Compound & Space group & System & Method & Mean outward displacement of first-shell atoms from the defect site [Å] & Largest displacement magnitude among host-lattice atoms [Å] \\
\hline
Ca₂Pt₆Si₃ & P31m, #157 & neutral vacancy on the Ca sublattice (V_Ca), cell size N_atoms = 33 & r2SCAN meta-GGA & -0.032 & 0.108 \\